We ran r2SCAN+rVV10 on the etch step (*O)2SiCl2 + Cl2(g) → (*O)SiCl3 + *OCl (Cl2 breaking the Si-O back bond) on low-quartz SiO2 (0001) surface covered with geminal silanols at 9.7 OH groups per nm² (1.44 nm² cell) and found that its position of the slab's highest filled level prior to reaction, with the vacuum level set to zero is -8.15 eV, its slab conduction band minimum (CBM) including surface states, relative to vacuum, before reaction is -1.89 eV and its shift in the cell's outward dipole moment in the adsorbed-product state, referenced to the surface before the step is -0.01 e Å.